Si: the Si(001) surface with 2 F added, structure 4ecd0e
functional: r2SCAN
total energy change from the initial state: -0.28 eV